Formula; Case; Functional; Remark; Result
reaction cyclo[CH2CHCHCHCHCH]* → C6H6* + H* on Al-terminated Al3Ti(110); -; r²SCAN+rVV10//rev-vdW-DF2; the same calculation in rev-vdW-DF2 missed its lab check; activation barrier from the adsorbed reactant 0.82 eV
amorphous ternary oxide containing indium and zinc in a mole ratio of 1 to 3; "O atom (of a hydroxyl; neighbours Zn at 1.98 Å (which has 4 O), In at 2.17 Å (5 O), Zn at 2.33 Å (5 O); H at 0.996 Å; 1.0 Å from the defect) at interstitial H (charge +1; as a hydroxyl; nearest metals Zn at 2.5 Å, In at 2.6 Å, Zn at 2.6 Å, Zn at 2.6 Å and Zn at 2.6 Å)"; LAK ΔSCF on r²SCAN geometries; "a learned potential made the glass; without the cell's charged background, about 0.2 eV higher per unit of positive charge"; core-level O 1s binding-energy shift (relative to its element's mean in the defect-free film) 1.92 eV
bond scission of adsorbed SiH₂Cl that gives SiHCl* and H* on molybdenum (321); -; optB88-vdW//rev-vdW-DF2; not checked against measurements; reaction energy (each species adsorbed separately) -0.41 eV
AlN; pair made of substitutional oxygen on the nitrogen site and a vacancy on the nitrogen sublattice (O_N–V_N), charge -1, spin 1/2, about Cs symmetry, nucleus: N with 4 Al at 1.88 to 2.01 Å, 2.01 Å from the atom with the most spin, mean of 2 alike; r²SCAN on HSE06 geometries; -; "quadrupole coupling eQVzz/h of ¹⁴N 0.65 MHz; net spin on the atom (in its Voronoi cell) 0.039 electrons"